Si(100)-(2×1) with one OH and one H on each dimer (OH all on the same side of the row) and adsorbed SF6, coverage 0.85 per nm², reacted: split into SF4 (unbound) and 2 × F (on Si), 2 S-F bonds opened / rev-vdW-DF2//r2SCAN+rVV10 (remark: not checked against measurements; other products may be lower) / reactive chemisorption energy, gas-phase reference (negative = exothermic) -4.10 eV
Sn(iPr)(NMe2)3 adsorbed on α-cristobalite SiO2(101) with 4.9 single silanols per nm², coverage 0.61 per nm², reacted: SnC9H27N3 (with H2 from the surface, on O) / rev-vdW-DF2//r2SCAN+rVV10 (remark: the same calculation in r2SCAN+rVV10 missed its lab check; other products may be lower) / reactive chemisorption energy, gas-phase reference (negative = exothermic) -1.83 eV
WCl6 adsorbed on bare α-Al2O3(0001), coverage 0.73 per nm², reacted: split into WOCl5 (with O from the surface, on Al) and Cl (on Al), 1 W-Cl bond opened / RPBE-D3//r2SCAN+rVV10 (remark: not checked against measurements; other products may be lower) / reactive chemisorption energy, gas-phase reference (negative = exothermic) -3.47 eV
HCl adsorbed on bare RuO2(110), coverage 0.85 per nm², reacted: split into Cl (on Ru) and H (on O), 1 Cl-H bond opened / r2SCAN+rVV10 (remark: this method missed its lab check; the slab's magnetism is unchecked; the slab's magnetism is probably much exaggerated) / reactive chemisorption energy, gas-phase reference (negative = exothermic) -2.20 eV